Simulation summary

Compound; Space group; Case; Functional; Remark; Result
beta-silicon carbide; -; complex of an Al atom occupying a Si lattice site and an Al atom occupying a Si lattice site, lowest formation energy configuration for each q; DD-r²SCAN; "the pair may not be bound; not checked against measurements"; "lowest principal value of the defect elastic dipole, q = -2, Fermi energy at the valence-band maximum (expansion positive) 11.0 eV; median eigenvalue of Pij for q = -2 and EF = Ev (positive = lattice expansion) 11.8 eV; maximum principal elastic dipole, charge -2, EF − E_VBM = 0 (positive for expansion) 12.1 eV"
monoclinic HfO2; P21/c; Si on Hf's site next to W on Hf's site, in its lowest form at each charge; r²SCAN; "the supercell may bias an open shell's anisotropy; not checked against measurements"; "lowest principal value of the defect elastic dipole, q = +1, Fermi energy at the valence-band maximum (expansion positive) -20.9 eV; median eigenvalue of Pij for q = +1 and EF = Ev (positive = lattice expansion) -2.8 eV; maximum principal elastic dipole, charge +1, EF − E_VBM = 0 (positive for expansion) -1.3 eV"
alpha-quartz silica; -; complex of a P atom occupying a Si lattice site and a missing Si atom, lowest formation energy configuration for each q; HSE; "depends on the cell's size; the supercell may bias an open shell's anisotropy; not checked against measurements"; "lowest principal value of the defect elastic dipole, q = +1, Fermi energy at the valence-band maximum (expansion positive) -30.5 eV; median eigenvalue of Pij for q = +1 and EF = Ev (positive = lattice expansion) -2.3 eV; maximum principal elastic dipole, charge +1, EF − E_VBM = 0 (positive for expansion) 9.6 eV"